Simulation summary

We ran GGA-PBE on Bi substituting for Ge in GeSi4 in C2/m (1 in 6) (remark: doubtful: it includes the strain energy of another functional's geometry) and found that its substitution energy is 1.88 eV. We ran GGA-PBEsol on As substituting for O in Si2N2O in Cmc21 (1 in 6) and found that its substitution energy is 6.86 eV. When Ge_As (site 4 of 6) in triclinic In5AlAs6 in P1, no. 1 (1 in 12) is calculated with MACE-MPA-0 (machine-learned potential), the substitution energy is 0.85 eV. When Ga_Ge (next to 1 S and 2 Se) in monoclinic SnGe3SSe3 in Pm, no. 6 (1 in 12) is calculated with r²SCAN (remark: doubtful: it includes the strain energy of another functional's geometry), the substitution energy is 0.02 eV. When Cr_Ni in cubic NiTe2 in Pa-3, no. 205 (1 in 8) is calculated with GGA-PBE (remark: doubtful: it includes the strain energy of another functional's geometry), the substitution energy is 0.20 eV. We ran SevenNet-l3i5 (machine-learned potential) on Lu_Y in tetragonal YBiO4 in I41/amd, no. 141 (1 in 4) and found that its substitution energy is -0.10 eV. We ran MACE-MPA-0+D3(BJ) (machine-learned potential) on Ta substituting for W in WMoSe3Te in P3m1 (1 in 4) and found that its substitution energy is -0.72 eV. When vanadium replacing Zr in hexagonal ZrTaN2 in P-6m2, no. 187 (1 in 9) is calculated with PET-MAD-S 1.6 (machine-learned potential), the substitution energy is 1.70 eV.